Simulation summary

Compound, Symmetry, System, Functional, Result
RuZr3O, Cmcm, (130) surface plane, r2SCAN, surface energy per unit area 1.8 J/m^2
GaFe3O6, P-1, transition: Néel, "r²SCAN fit to orders, Monte Carlo", antiferromagnetic ordering temperature T_N by total-energy mapping 605 K
AlSi3C3N, P3m1, -, Slack's formula on r²SCAN's elastic constants, lattice thermal conductivity at 300 K from the Slack model 109.4 W m-1 K-1
Sn2Cr2S5, Pbcm, -, r²SCAN+rVV10, net spin moment 0.0 μ_B/atom
NbTi3C4, Cmmm, -, r2SCAN, mean atomic volume 10 Å^3/atom
TaW2Ge, P4/nmm, -, r2SCAN, mean atomic volume 16 Å^3/atom
Be4CN, R-3m, -, r2SCAN, mean atomic volume 7 Å^3/atom
ZnSn2SiO5, P21, -, r²SCAN+rVV10, ρ_calc 4.89 g/cm3; formation energy ΔE_cp relative to the most competing phases 91 meV/atom; E_coh per atom 5.03 eV atom⁻¹
ScFeCaO4, P21/c, -, r²SCAN+U, E_form -3.0 eV atom⁻¹
Mn2ZnAl, I4/mmm, -, r2SCAN, elastic shear modulus 69 GPa; Young's modulus (Y) 169 GPa
Nb2S, P4/nmm, -, r2SCAN, ρ_calc 6.83 g/cm3; E_coh per atom 6.04 eV atom⁻¹; density of states at the Fermi level 0.696 per eV per atom
MoSi3, P-1, -, r2SCAN, E_form -0.2 eV atom⁻¹
InMgSi, P-1, -, r2SCAN, mean atomic volume 22 Å^3/atom
SbSI, Pnma, -, "diffusion Monte Carlo on cohesion (with LDA's fixed nodes, against r²SCAN)", DMC correction to the cohesive energy 0.06 eV atom⁻¹
CrNbC2, R-3m, -, PBEsol, E_form -0.2 eV atom⁻¹
Mg3NbO5, P1, -, r2SCAN, theoretical E_g 1.3 eV
MnCoB, Pnma, (101) surface, r2SCAN, surface energy per unit area 2.4 J/m^2
HgCdO2, Pnnm, (010) surface, r²SCAN+rVV10, ionization energy 6.3 eV
AlBeON, P63mc, -, r2SCAN, mean atomic volume 8 Å^3/atom
Pd2Ti4La, P4/nmm, -, r2SCAN, ρ_calc 6.77 g/cm3; formation energy ΔE_cp relative to the most competing phases 46 meV/atom; E_coh per atom 4.80 eV atom⁻¹; density of states at the Fermi level 0.92 per eV per atom
GaZnSc6C2, Fm-3m, -, r2SCAN, net spin moment 0.0 μ_B/atom
Co2FeHf, P4/mmm, -, r2SCAN, ρ_calc 10.71 g/cm3; formation energy ΔE_cp relative to the most competing phases 156 meV/atom; E_coh per atom 5.28 eV atom⁻¹; density of states at the Fermi level 0.54 per eV per atom
Zn11Sn3Ge4Sb2Te10, I-4m2, (105) surface, PBEsol, surface energy per unit area 0.5 J/m^2
AlCo5Si2, Immm, -, r2SCAN, mean atomic volume 11 Å^3/atom
ScZn2LiS4, P3m1, (11-20) surface plane, r²SCAN+rVV10, surface energy per unit area 0.9 J/m^2
AgAuO·H2O, P1, -, r²SCAN+rVV10, ρ_calc 8.78 g/cm3; formation energy ΔE_cp relative to the most competing phases 40 meV/atom; density of states at the Fermi level 0.07 per eV per atom
Sc2Ca2O5, Pnma, -, r2SCAN, E_form -3.5 eV atom⁻¹
LuScV2Ge2, I4mm, -, r2SCAN, elastic shear modulus 64 GPa; Young's modulus (Y) 156 GPa
Ti2CN4, Immm, -, r²SCAN+rVV10, E_form -1.1 eV atom⁻¹
Sn3Sb2Te6, R-3m, -, r²SCAN+rVV10, elastic shear modulus 24 GPa; Young's modulus (Y) 60 GPa
Zn4MoN4, P21/c, -, r2SCAN, net spin moment 0.0 μ_B/atom
SrBa2SiO, Pnma, -, r²SCAN+rVV10, E_form -1.4 eV atom⁻¹